Computed values

[MS-PBEl] monoclinic ordered PdSe0.5S1.5 (P21, monoclinic) (remark: doubtful: it includes the strain energy of another functional's geometry): ΔHf = -0.23 eV/atom
[HSE06] cubic CsKSiH6 (F-43m, cubic), (110) surface, d_slab = 5.7 Å: electron affinity (EA) = 1.54 eV